First-principles data

* Mg2HfGeO6 (R3, No. 146), +1.2% [0001] uniaxial strain: HSE06 volume 10.6 Å³/atom